DFT results

According to r2SCAN, CdZnO₂ [Pna2₁] has a Cd rms displacement from equilibrium along a, ⟨u_a²⟩^(1/2), at 298 K of 0.106 Å, an rms displacement u_rms of Cd along [010] at T = 298 K of 0.103 Å, a root-mean-square displacement of cadmium along the c axis at 298 K of 0.114 Å, a Zn rms displacement from equilibrium along a, ⟨u_a²⟩^(1/2), at 298 K of 0.095 Å, an rms displacement u_rms of Zn along [010] at T = 298 K of 0.093 Å and a root-mean-square displacement of zinc along the c axis at 298 K of 0.100 Å.